Calculated properties

With r2SCAN + T-matrix and Boltzmann transport, we obtain for an arsenic interstitial defect in indium gallium zinc oxide (space group R3m) (ordered model, charge +3, no free-carrier scattering, 1e20 defects/cm³) (remark: this method missed its lab check on dopants that give free carriers; the defect's scattering is probably a little low; the real, disordered material conducts heat much less well; rough, as an atom is too loosely held to be harmonic) a mean phonon-defect scattering rate from the force-constant change alone (0.5 THz) of 3.5 ns⁻¹, a mean phonon-defect scattering rate from the force-constant change alone (1 THz) of 9.9 ns⁻¹, a mean phonon-defect scattering rate from the force-constant change alone (1.5 THz) of 48 ns⁻¹, a mean phonon-defect scattering rate from the force-constant change alone (2 THz) of 130 ns⁻¹, a mean phonon-defect scattering rate from the force-constant change alone (3 THz) of 120 ns⁻¹ and a mean phonon-defect scattering rate from the force-constant change alone (4 THz) of 150 ns⁻¹.
With r2SCAN+rVV10, we obtain for a shorted capacitor of polar (Pca21) Hf0.5Zr0.5O2 (001) on Ti-ended TiN(111) and under RuAl(110) (8 cation planes thick, ordered alloy, rock-salt TiN and CsCl-type RuAl strained to fit the film, abrupt single-domain model, polarization counted from cubic fluorite, polarized away from the top interface) (remark: not checked against measurements; the film became distorted at an interface) an out-of-plane electric field in the film (negative if it opposes the polarization) of -6.5 MV/cm.
Calculations on a single gold atom adsorbed on a suspended TiS3 monolayer with HSE06 (remark: depends on the cell's size; the same atoms are lower as another defect; such values missed their lab check) yield a transition level above valence band (+1/0) of 0.49 eV, a transition level below conduction band (+1/0) of 0.61 eV and a transition level relative to the vacuum level (+1/0) of -5.28 eV.
With PBE0-D3(BJ)/SMD//B3LYP-D4 with no outer waters, we obtain for the aqueous conversion of [La(H3SiO4)(OH)(H2O)6]⁺ (square antiprismatic, singlet, ligand bound by 1 O, protonated at O ×3) to [La(H3SiO4)(OH)(H2O)4]⁺ (octahedral, singlet, ligand bound by 1 O, protonated at O ×3) (balanced by liquid water; ligand, in any protonation state: silicate) (remark: not checked against measurements) a standard Gibbs energy change at 25 °C of 15.8 kJ/mol.
Calculations on the recoil ejection of SiF from the surface of Si(110) with one Si-H bond per outermost atom, of which 4.8 per nm² are converted to Si-F (kick along the outward normal to the group SiF as a whole, which has 3 Si-Si bonds to the surface and whose Si lies 1.29 Å below the highest atom, 1.25 nm² cell at 0 K, one trajectory after a recoil of 9.502 eV) with r2SCAN molecular dynamics yield a rise of the SiF (at 8.55 fs) of 0.52 Å, a rise of the SiF (at 17.49 fs) of 1.02 Å, a rise of the SiF (at 27.99 fs) of 1.53 Å, a rise of the SiF (at 41.49 fs) of 2.05 Å, a rise of the SiF (at 56.49 fs) of 2.52 Å and a rise of the SiF (at 75.99 fs) of 3.01 Å.
With r2SCAN + T-matrix and Boltzmann transport, we obtain for an iron interstitial defect in w-aluminum nitride (charge +3, 1 unpaired electron, no free-carrier scattering, averaged over directions) (remark: this method missed its lab check on dopants that give free carriers; the defect's scattering is probably a little low; leaves out scattering by the defect's spin or reorientation) a lattice thermal conductivity at 300 K (1e17 defects/cm³) of 344 W/(m K), a lattice thermal conductivity at 300 K (1e18 defects/cm³) of 338 W/(m K), a lattice thermal conductivity at 300 K (1e19 defects/cm³) of 290 W/(m K), a lattice thermal conductivity at 300 K (1e20 defects/cm³) of 153 W/(m K) and a lattice thermal conductivity at 300 K (1e21 defects/cm³) of 51.7 W/(m K).
Calculations on the pre-reaction complex for the gas-phase abstraction reaction Zn(C2H5)2 + CH3 → Zn(C2H4)(C2H5) + CH4 (doublet) with r2SCAN-D4//ωB97X-D3(BJ) (remark: not checked against measurements) yield an enthalpy at 298 K relative to the separated reactants of -18.1 kJ/mol.
With r2SCAN, we obtain for the fluorine–boron complex (F_{i}–B_{Ga}) in alpha-gallium nitride (charge 0, C1 but nearly Cs symmetry, local vibrational mode: the 2nd highest of 7) an angle of the motion from the c axis (for the defect's F) of 72 degrees.